Within HSE06, NiZn5 in R32 is found to have a calculated E_gap of 0.00 eV.